DFT results

formula	space group	case	method	result
Ba7CaO8	Fm-3m	-	r2SCAN	theoretical bandgap 2.36 eV
monoclinic Fe$_5$Pd$_3$	#12	-	r2SCAN	volume 13.3 A^3/atom
hexagonal Nb$_3$Fe$_3$Al$_2$	#194	-	r2SCAN	mean energy for a set of vacant lattice sites 1.51 eV
monoclinic Sc$_3$IrV$_4$O$_{16}$	#12	-	r²SCAN+U	total magnetic moment per atom 0.00 μ_B/atom
monoclinic Li$_6$Zr$_2$O$_7$	#15	-	r2SCAN	bulk elastic modulus 117 GPa
YHf6N9	R-3	(0001) surface	PBEsol	γ$_{surf}$ 1.01 J m-2
Y2MnIr5B2	P4/mbm	-	r2SCAN	total magnetic moment per atom 0.00 μ_B/atom
monoclinic PdV$_2$O$_6$	#15	-	r²SCAN+U+rVV10	formation energy -1.87 eV per atom
chalcopyrite MgGeSb$_2$	-	-	r²SCAN+rVV10	calculated density 4.55 g/cm^3; energy relative to competing phases 94 meV atom⁻¹; cohesive energy per atom 2.98 eV per atom
orthorhombic ordered Mg$_{0.5}$Cd$_{0.5}$Te	#33	-	r²SCAN+rVV10	effective electron mass m$_n$* in the direction of lowest mass 0.15 m₀; m*$_e$ along the heaviest axis 0.19 m₀; energy separation to the next conduction band at the CBM 0.53 eV; minimum energy separation to the next conduction band for states near the CBM 0.46 eV; abs(E$_c$↑ − E$_c$↓) 0.00 eV; hole effective mass in the lightest direction 1.07 m₀
orthorhombic Li$_2$B$_5$C$_2$N$_3$	#20	-	r2SCAN	calculated density 2.05 g/cm^3; energy relative to competing phases 60 meV atom⁻¹; cohesive energy per atom 6.16 eV per atom
tetragonal Hf$_5$TaPd$_8$	#123	carbon in an interstitial position	r2SCAN	single-atom carbon binding energy in the host 1.25 eV; volume change on inserting one C atom 4.1 Å³; net cell magnetic moment change ΔM for one added C atom 0.00 Bohr magnetons
orthorhombic Ca$_3$PbS$_4$	#65	-	r²SCAN+rVV10	volume 23.8 A^3/atom
monoclinic TaV$_4$S$_8$	#8	-	r2SCAN	maximum local moment m$_{max}$ 2.00 Bohr magnetons; spontaneous magnetization 0.00 T; FM stabilisation energy against the most favourable competing order -48 meV per magnetic atom
InSbTe	Pnma	-	a learned potential, on a structure that the potential relaxed and DFT didn't	V$_{MLIP}$ (MLIP-relaxed geometry, not DFT-relaxed) 32.19 A^3/atom; MLIP formation energy (MLIP-relaxed structure, no DFT relaxation) -0.286 eV per atom; ΔE$_{MLIP}$ vs. competing phases (MLIP-relaxed, not DFT-relaxed) -9 meV atom⁻¹
Zr4C3As	P63/mmc	-	r2SCAN	theoretical bandgap 0.00 eV